DFT results

monoclinic C<sub>2</sub>LaLiO<sub>6</sub> (C2/c), neutral antisite lithium on the lanthanum sublattice, 40-atom cell; PBEsol+D3(BJ); total magnetization of the cell: 2 Bohr magnetons; maximum site-projected spin moment: 0.228 Bohr magnetons
monoclinic cadmium zinc telluride Cd<sub>2</sub>Zn<sub>3</sub>Te<sub>5</sub> (Cm), gallium substituting for cadmium (site 2 of 2), 1 in 6; LDA (remark: doubtful: the moment doesn't fit the electron count, so bands are partly filled on this k-mesh); total magnetization of the cell: 0.616 Bohr magnetons; maximum site-projected spin moment: 0.159 Bohr magnetons
cubic lithium magnesium nitride LiMgN (F-43m), neutral nitrogen vacancy, 48-atom cell; r2SCAN (remark: doubtful: the moment doesn't fit the electron count, so bands are partly filled on this k-mesh); total magnetization of the cell: 0.778 Bohr magnetons; maximum site-projected spin moment: 0.011 Bohr magnetons
rhombohedral calcium tin oxide CaSnO<sub>3</sub> (R-3), platinum substituting for calcium, 1 in 6; optB86b-vdW; total magnetization of the cell: 2 Bohr magnetons; maximum site-projected spin moment: 1.302 Bohr magnetons
Rb2NaMnF6 (I4/mmm), Co substituting for Mn, 1 in 4; N12 (remark: doubtful: the moment doesn't fit the electron count, so bands are partly filled on this k-mesh); total magnetization of the cell: 15.01 Bohr magnetons; maximum site-projected spin moment: 3.445 Bohr magnetons
hexagonal Sc-Ni compound ScNi<sub>5</sub> (P6/mmm), aluminum substituting for nickel (6-fold site), 6.67% Al; r2SCAN (remark: doubtful); total magnetization of the cell: 3.46 Bohr magnetons
β-C<sub>2</sub>NiO<sub>4</sub>, platinum substituting for nickel, 1 in 4; PBEsol (remark: not the ground state; doubtful: the moment doesn't fit the electron count, so bands are partly filled on this k-mesh); total magnetization of the cell: 5.588 Bohr magnetons; maximum site-projected spin moment: 1.514 Bohr magnetons
β-O<sub>2</sub>Se (Pmc2<sub>1</sub>), iron substituting for selenium (site 1 of 2), 25% Fe; rVV10; total magnetization of the cell: 4 Bohr magnetons; maximum site-projected spin moment: 2.727 Bohr magnetons